Computed values

Q: What does LDA on r2SCAN+rVV10 geometries give for a free-standing β-Ga2O3 (001) slab (C2/m phase) with 3 cation layers (indices based on a 12.2 × 3.0 × 5.8 Å unit cell, bare surfaces) (remark: not checked against measurements; it may have no barrier to the lower form; only metastable)?
A: The surface energy (mean of both faces) is 1.8 J/m², the energy relative to the bulk β (C2/m) phase is 686.1 meV per cation and the magnitude of the difference between its faces' vacuum levels is 0.10 eV.

Task: estimate the r2SCAN on r2SCAN+rVV10 geometries result for a free-standing (0001) film of 8 cation layers cut from layered hexagonal (P63/mmc) AlN (indices based on a 3.3 × 3.3 × 4.1 Å unit cell, bare surfaces) (remark: not checked against measurements).
Answer: surface energy (mean of both faces) 1.0 J/m², energy relative to the bulk wurtzite (P63mc) phase 362.4 meV per cation, energy of the crystal that it was cut from relative to the bulk wurtzite (P63mc) phase 221.8 meV per cation and magnitude of the difference between its faces' vacuum levels 0.00 eV

Task: estimate the r2SCAN on r2SCAN+rVV10 geometries result for a free-standing (001) film of 6 cation layers cut from monoclinic (P21/c) ZrO2 (with 2 HCl taken up on each face per 27 Å² cell) (remark: not checked against measurements).
Answer: surface energy (mean of both faces, relative to the crystal and free HCl at 0 K) -0.1 J/m², energy relative to the bulk monoclinic (P21/c) phase and free HCl at 0 K -40.0 meV per cation and energy change from the bare film (per HCl taken up, negative if favorable) -1.443 eV

Q: What does one-shot HSE06 on r2SCAN+rVV10 orbitals and geometries give for a slab model of the monoclinic Hf0.5Zr0.5O2 (001) surface (P21/c, free-standing, 6 cation layers) (alternating Hf and Zr planes, 1 O per surface per 27 Å² cell replaced by 2 Cl each) (remark: not checked against measurements)?
A: The surface energy (mean of both faces, relative to the crystal and free HCl and H2O at 0 K) is 0.7 J/m², the energy relative to the bulk monoclinic (P21/c) phase and free HCl and H2O at 0 K is 191.8 meV per cation, the energy of the crystal that it was cut from relative to the bulk monoclinic (P21/c) phase is 0.1 meV per cation, the energy change from the bare film (per O replaced by 2 Cl, taking up HCl and giving off H2O, negative if favorable) is -1.412 eV and the change in ionisation energy from the bare film (from the bulk band edge, mean of both faces) is 0.72 eV.

Q: What does PBEsol on r2SCAN+rVV10 geometries give for a Pca2_1 HfO2 (101) slab in vacuum (12 cation layers) (polar axis: c, supercell: 1×2, negative-to-positive face transfer: 1 O²⁻ per 73 Å²) (remark: not checked against measurements)?
A: The surface energy (mean of both faces) is 1.8 J/m², the energy relative to the bulk monoclinic (P21/c) phase is 397.6 meV per cation, the energy of the crystal that it was cut from relative to the bulk monoclinic (P21/c) phase is 60.0 meV per cation, the energy change from the bare film (per pair of charges put on the faces, negative if favorable) is -2.966 eV and the vacuum level at the polarization's positive face minus that at its negative face is 0.74 eV.

Q: What does LDA on r2SCAN+rVV10 geometries give for a freestanding corundum-type Al2O3 (α phase, R-3c) nanosheet with (10-10) faces and a thickness of 12 cation layers (indices based on a 4.8 × 4.8 × 13.0 Å unit cell, F substituted for 2 O per 62 Å² on each face, 2 F per O removed) (remark: not checked against measurements)?
A: The surface energy (mean of both faces, relative to the crystal and free HF and H2O at 0 K) is 1.2 J/m², the energy relative to the bulk α (corundum, R-3c) phase and free HF and H2O at 0 K is 186.5 meV per cation, the energy change from the bare film (per O replaced by 2 F, taking up HF and giving off H2O, negative if favorable) is -2.752 eV and the magnitude of the difference between its faces' vacuum levels is 0.68 eV.

Task: estimate the r2SCAN on r2SCAN+rVV10 geometries result for a freestanding (101)-oriented rutile GeO2 (P42/mnm) film 7 cation layers thick (zero adsorbate coverage) (remark: not checked against measurements).
Answer: surface energy (mean of both faces) 1.8 J/m², energy relative to the bulk rutile (P42/mnm) phase 370.1 meV per cation and magnitude of the difference between its faces' vacuum levels 0.01 eV

Task: estimate the r2SCAN+rVV10 result for an unsupported (11-20) nanosheet of 10 cation layers taken from the wurtzite polymorph of ZnO (P6_3mc) (zero adsorbate coverage) (remark: not checked against measurements).
Answer: surface energy (mean of both faces) 1.4 J/m², energy relative to the bulk wurtzite (P63mc) phase 245.1 meV per cation and magnitude of the difference between its faces' vacuum levels 0.00 eV